First-principles data

We ran HSE06 hybrid DFT on a neutral Sr vacancy defect in tetragonal Pd₆TiSr (space group P4/mmm) (32-atom host supercell, chemical potentials taken from the elemental phases) (remark: doubtful: it includes the strain energy of another functional's geometry) and found that its E_f is 3.33 eV. We ran SevenNet-0 (machine-learned potential) on a neutral Pd-on-Ag antisite in tetragonal AgPd₂Sc (space group P4/mmm) (32-atom host supercell, chemical potentials taken from the elemental phases) and found that its E_f is -0.67 eV. When a neutral Ni vacancy defect (8-fold site) in orthorhombic CuNi₃La (space group Imma) (30-atom host supercell, chemical potentials taken from the elemental phases) is calculated with r2SCAN meta-GGA, the E_f is 0.66 eV. We ran HSE06 hybrid DFT on a neutral Ta-on-Mo antisite (site 2 of 4) in tetragonal Mo₃Ta (space group P4/mmm) (32-atom cell, Mo-rich growth conditions) (remark: doubtful: it includes the strain energy of another functional's geometry) and found that its E_f is -0.15 eV. We ran MACE-MPA-0+D3(BJ) (machine-learned potential) on a neutral Hg-on-Ag antisite (site 1 of 2) in beta-HgAg₂I₄ (35-atom host supercell, chemical potentials taken from the elemental phases) and found that its E_f is 0.41 eV. When a neutral Ni vacancy defect in rhombohedral Al₄Ni₂Mn (space group R-3m) (28-atom host supercell, chemical potentials taken from the elemental phases) is calculated with DFT (PBEsol), the E_f is 2.16 eV. We ran DFT (PBEsol) on a neutral Zn vacancy defect in orthorhombic ZnTi₄N₂ (space group Cmcm) (42-atom host supercell, chemical potentials taken from the elemental phases) and found that its E_f is 1.63 eV. When a neutral O vacancy (site 5 of 10) in hilgardite-1A (Ca2H2B5O10Cl) (space group P1) (40-atom cell, from the pure elements) is calculated with WC (remark: doubtful: it includes the strain energy of another functional's geometry), the E_f is 6.01 eV. When a neutral interstitial N atom in orthorhombic Al₆CuRu₅ (space group Immm) (24-atom host supercell, chemical potentials taken from the elemental phases) is calculated with r2SCAN meta-GGA, the E_f is 1.14 eV. We ran HSE06 hybrid DFT on a neutral Si-on-Pt antisite in rhombohedral Ni₂PtSi₃ (space group R3m) (24-atom host supercell, chemical potentials taken from the elemental phases) (remark: doubtful: it includes the strain energy of another functional's geometry) and found that its E_f is 0.55 eV. We ran MACE-MPA-0 (machine-learned potential) on a neutral Ir vacancy defect (13-fold site) in hexagonal Ir₂Cr (space group P-62m) (27-atom cell, Cr-rich growth conditions) and found that its E_f is 2.12 eV. We ran r2SCAN meta-GGA on a neutral Si-on-Al antisite (3-fold site) in rhombohedral Al₂Hf₂Si₂C₅ (space group R3m) (44-atom host supercell, chemical potentials taken from the elemental phases) and found that its E_f is 1.74 eV. When a neutral Cd vacancy defect (site 1 of 3) in monoclinic Cd₃LiCsO₄ (space group Cm) (27-atom host supercell, chemical potentials taken from the elemental phases) is calculated with AM05 (remark: doubtful: it includes the strain energy of another functional's geometry), the E_f is 4.46 eV. We ran PET-MAD-S 1.6 (machine-learned potential) on a neutral B interstitial in La2Pd6Zn (space group P-3m1) (27-atom cell, from the pure elements) and found that its E_f is 0.79 eV. When neutral interstitial O in tetragonal Pb₂Zr₆O (space group P4/mnc) (36-atom host supercell, chemical potentials taken from the elemental phases) is calculated with MACE-MPA-0 (machine-learned potential) (remark: doubtful), the E_f is -3.48 eV. When a neutral Bi vacancy defect (site 2 of 3) in monoclinic Bi₂Sc₃Se (space group C2/m) (36-atom host supercell, chemical potentials taken from the elemental phases) is calculated with r2SCAN meta-GGA, the E_f is 2.76 eV. We ran r2SCAN+rVV10 on a neutral N vacancy defect (next to 1 P) in tetragonal Ni₂La₃N₃P₂ (space group I4/mmm) (50-atom host supercell, chemical potentials taken from the elemental phases) and found that its E_f is 2.29 eV. When a neutral La vacancy (3-fold site) in La8SiSb5 (space group I-4) (28-atom cell, from the pure elements) is calculated with PET-OMAD-S (machine-learned potential), the E_f is 1.87 eV. We ran HSE06 hybrid DFT on a neutral Te vacancy defect (site 1 of 3) in triclinic Sc₅SiTe₅ (space group P-1) (33-atom host supercell, chemical potentials taken from the elemental phases) (remark: doubtful: it includes the strain energy of another functional's geometry) and found that its E_f is 3.66 eV. When a neutral Ag vacancy (site 2 of 2) in MgAg6Bi (space group P-6m2) (24-atom cell, from the pure elements) is calculated with TM (remark: doubtful: it includes the strain energy of another functional's geometry), the E_f is 0.82 eV. When a neutral N vacancy (site 1 of 2) in Zr8Al2C3N3 (space group P-3m1) (48-atom cell, from the pure elements) is calculated with DFT (PBEsol), the E_f is 3.49 eV. When a neutral W vacancy defect in cubic Ga₄W (space group Im-3m) (40-atom cell, W-rich growth conditions) is calculated with DFT (PBEsol), the E_f is 3.90 eV. We ran SevenNet-l3i5+D3(BJ) (machine-learned potential) on a neutral Li-on-Na antisite in trigonal RhLiNa₂H₆ (space group P-3m1) (60-atom host supercell, chemical potentials taken from the elemental phases) and found that its E_f is -0.05 eV. We ran r2SCAN meta-GGA on neutral interstitial Rb in rhombohedral Mg₄RbSb₃ (space group R-3m) (32-atom host supercell, chemical potentials taken from the elemental phases) and found that its E_f is 1.86 eV.